According to r²SCAN, NaCo3H6 in No. 12 (remark: the magnetic order is undecided) has a net magnetic moment μ of 0.40 μB per atom. According to r²SCAN, Pa2OsAs in R-3m has a net magnetic moment μ of 0.00 μB per atom. At the r²SCAN level, BaTaS3 in No. 194 shows a net magnetic moment μ of 0.00 μB per atom. At the r²SCAN level, AgInF4 in No. 15 shows a net magnetic moment μ of 0.00 μB per atom.